DFT results

Within r2SCAN meta-GGA, the (10-1) surface of Hg3Cd8CrTe12 (P1) is found to have an E_surf of 0.2 J m⁻². Within r2SCAN meta-GGA, the (102) surface of Ag2CdSiTe4 (I-42m) is found to have an E_surf of 0.3 J m⁻². The (11-21) surface of Nb2Be3Al (P63/mmc) was studied in r2SCAN meta-GGA, where its E_surf equals 2.7 J m⁻². The (101) surface of Cu2MgSnTe4 (I-42m) was studied in r2SCAN meta-GGA, where its E_surf equals 0.4 J m⁻². The (010) surface of Ag2HgSnSeS3 (Cm) was studied in r2SCAN meta-GGA, where its E_surf equals 0.3 J m⁻². The (011) surface of Au3Al(NO2)4(NO3)16 (P-1) was studied in r2SCAN+rVV10 (remark: may be polar), where its E_surf equals 0.3 J m⁻². The (011) surface of Cu2HgSnTe2S2 (P1) was studied in r2SCAN+rVV10, where its E_surf equals 0.5 J m⁻². Within r2SCAN meta-GGA, the (10-13) surface of BaGaGe (P6_3/mmc) is found to have an E_surf of 0.6 J m⁻². The (110) surface of RuBe2Zn (P4/mmm) was studied in r2SCAN meta-GGA, where its E_surf equals 2.0 J m⁻². The (101) surface of Pb7In16HfO40 (Fmm2) was studied in r2SCAN meta-GGA, where its E_surf equals 0.8 J m⁻². The (110) surface of LuCu6O8 (Fm-3m) was studied in r2SCAN+U+rVV10 (remark: may be polar), where its E_surf equals 1.1 J m⁻². Within r2SCAN meta-GGA, the (310) surface of spinel Y2CdSe4 is found to have an E_surf of 0.6 J m⁻².